DFT results

CCCHO/Mo(111) adsorption system | r2SCAN+rVV10//rev-vdW-DF2 (remark: the same calculation in rev-vdW-DF2 missed its lab check) | formation energy taking CH4(g), H2O(g) and H2(g) as reference states: 2.47 eV
CH3NHCH2C/Ni(111) adsorption system | RPBE//rev-vdW-DF2 (remark: the same calculation in rev-vdW-DF2 missed its lab check) | formation energy taking CH4(g), NH3(g) and H2(g) as reference states: 4.06 eV
C-precovered Ru(0001) (3.9 C per nm²) with adsorbed RuF, cell cross-section 1.02 nm^2 | rev-vdW-DF2 (remark: this method missed its lab check on clean surfaces; the search may have missed a lower arrangement of the layer) | E_f [reference phases: Ru(s), HF(g), H2(g)]: 0.40 eV | weakening of adsorption relative to the clean surface (positive if weaker): 0.15 eV
CH3CH2C(ads) on the mixed Sc–Si termination of ScSi(010) (unit cell edges c < a < b) | r2SCAN+rVV10//rev-vdW-DF2 (remark: the same calculation in rev-vdW-DF2 missed its lab check; the program warned about an electronic state) | E_f (vs. CH4(g), H2(g)): 2.87 eV